Simulation summary

## Q³ α-cristobalite SiO2(101) surface (4.9 SiOH nm⁻²), band of the O-H stretch of hydrogen-bonded OH bonded to Si (2 modes per cell) at the reacting site before the step O-Hf(C5H5)(OH)2* + H2O → O-Hf(OH)3* + CpH (earlier: HfCp(NMe2)3 binds at O-H and loses NMe2 as HNMe2, then H2O replaces the grafted group's NMe2 with OH, releasing HNMe2 (twice)), 1.6 nm² supercell
PBEsol results
remark: such values missed their lab check in r2SCAN+rVV10
intensity-weighted harmonic frequency ΣI_iω_i/ΣI_i: 3080 1/cm

## monoclinic hafnium oxide, aluminum replacing hafnium paired with sulfur replacing oxygen, charge +3, at a 3-fold site of O, C1 symmetry, local vibrational mode: the highest of 2, mainly a stretch of O-S
RPBE at r²SCAN's lattice results
remark: its lab check passed, but had no case like this
harmonic frequency ω: 914 1/cm

## hydroxylated α-Al2O3(0001) surface with 15.3 bridging OH groups per nm², band of the antisymmetric C-H stretch of CH3 bonded to Si (the higher in wavenumber of 2 such; 2 modes per cell) at the reacting site after the step O-H* + O-SiMe2(NMe2)* → (O)2SiMe2* + HNMe2 (earlier: SiMe2(NMe2)2 binds at O-H and loses NMe2 as HNMe2), 1.4 nm² supercell
r²SCAN+rVV10 results
remark: such values missed their lab check in r2SCAN+rVV10; the product may have lower forms
intensity-weighted harmonic frequency ΣI_iω_i/ΣI_i: 3131 1/cm
anharmonic frequency (Morse estimate): 3004 1/cm
harmonic frequency ω of the deuterated analog (D for H): 2314 1/cm

## Si(110) covered with hydrogen except at the reacting site, band of the rock of CH3 bonded to Si (2 modes per cell) at the reacting site after the step SiH3CH3(g) → SiH3* + CH3* (at two bonded surface atoms (bare Si and bare Si)), 1.3 nm² supercell
r²SCAN+rVV10 results
remark: the product may have lower forms
intensity-weighted harmonic frequency ΣI_iω_i/ΣI_i: 777 1/cm
harmonic frequency ω of the deuterated analog (D for H): 610 1/cm

## Ru(0001) with a (2×2) O adlayer at quarter-monolayer coverage in hcp hollows, band of the symmetric Pt-C stretch of CH3 bonded to Pt (one mode per cell) at the reacting site after the step Pt(MeCp)Me3 → C9H15Pt* + H* (Pt(MeCp)Me3 dissociates at a C-H bond of the ring's methyl), 1.0 nm² supercell
r²SCAN+rVV10 results
remark: such values missed their lab check in r2SCAN+rVV10; the product may have lower forms
harmonic frequency ω: 567 1/cm
harmonic frequency ω of the deuterated analog (D for H): 520 1/cm

## NH2/NH-terminated β-Si3N4(0001) (6.0 NH2 nm⁻², 6.0 NH nm⁻²), band of the twist of CH2 bonded to C and N (mixed with the rock of CH3 bonded to C; the lower in wavenumber of 2 such; one mode per cell) at the reacting site before the step N-Hf(NH2)(NEtMe)2* + NH3 → N-Hf(NH2)2(NEtMe)* + HNEtMe (earlier: Hf(NEtMe)4 binds at N-H and loses NEtMe as HNEtMe, then NH3 replaces the grafted group's NEtMe with NH2, releasing HNEtMe), 1.5 nm² supercell
PBEsol results
remark: such values missed their lab check in r2SCAN+rVV10
harmonic frequency ω: 1233 1/cm

## H-terminated 4H-SiC(0001) (one H per surface Si atom), band of the symmetric N-C stretch of CH3 bonded to N (mixed with the rock of CH3 bonded to N; 3 modes per cell) at the reacting site after the step Si-H* + Hf(NMe2)4 → Si-Hf(NMe2)3* + HNMe2, 1.0 nm² supercell
r²SCAN+rVV10 results
remark: the product may have lower forms
intensity-weighted harmonic frequency ΣI_iω_i/ΣI_i: 964 1/cm
harmonic frequency ω of the deuterated analog (D for H): 832 1/cm

## pristine Ir(111) slab, loss peak (mostly the antisymmetric C-H stretch of CH3 bonded to C) in the infrared difference spectrum (after less before, reacting groups only, field normal to the surface, 20 cm-1 line width) of the step ZnEt* → Zn* + Et* (earlier: ZnEt2 dissociates at its bond to Et), 1.0 nm² supercell
r²SCAN+rVV10 results
remark: such values missed their lab check in r2SCAN+rVV10; noisy force constants; the product may have lower forms
harmonic frequency ω: 3045 1/cm

## amorphous InGaZnO4 surface model (OH coverage = 6.9 nm⁻²), loss peak (mostly the Si-H stretch of SiH2 bonded to N and O) in the infrared difference spectrum (after less before, reacting groups only, field normal to the surface, 20 cm-1 line width) of the step O-SiH2(NEt2)* + H2O → O-SiH2(OH)* + HNEt2 (earlier: SiH2(NEt2)2 binds at O-H and loses NEt2 as HNEt2), 1.2 nm² supercell
r²SCAN+rVV10 results
remark: such values missed their lab check in r2SCAN+rVV10; one small patch, and a learned potential made the glass; the product may have lower forms
harmonic frequency ω: 2133 1/cm

## pristine Mo(110) slab, band of the in-plane vibration of H bonded to three Mo (mixed with the up-and-down vibration of H bonded to three Mo; the 3rd highest in wavenumber of 3 such; 2 modes per cell) at the reacting site after the step SiH3* → SiH2* + H* (earlier: SiH4 dissociates at its bond to H), 1.1 nm² supercell
rev-vdW-DF2 results
remark: such values missed their lab check in r2SCAN+rVV10; the product may have lower forms
intensity-weighted harmonic frequency ΣI_iω_i/ΣI_i: 762 1/cm

## Ge(100)-2×1 saturated with one OH and one H per dimer (OH groups aligned on one side of the row), band of the Hf-N stretch of N bonded to two C and Hf (mixed with the N-C stretch of CH2 bonded to C and N; the 2nd highest in wavenumber of 3 such; one mode per cell) at the reacting site after the step O-H* + Hf(NEtMe)4 → O-Hf(NEtMe)3* + HNEtMe, 1.3 nm² supercell
r²SCAN+rVV10 results
remark: the product may have lower forms
harmonic frequency ω: 517 1/cm
harmonic frequency ω of the deuterated analog (D for H): 463 1/cm